Formula	Case	Theory	Remark	ΔE per O → 2 F exchange vs. the bare slab (HF in, H2O out, negative if favorable) [eV]
a free-standing (100) film of 6 cation layers cut from non-polar orthorhombic (Pbcn) ZrO2	indexed on a 5.0 × 5.6 × 5.2 Å cell, with 1 × (O replaced by 2 F) on each face per 29 Å² cell	r²SCAN on r²SCAN+rVV10 geometries	not checked against measurements; the Pbcn crystal isn't quite a minimum; the bare film is only metastable	-3.065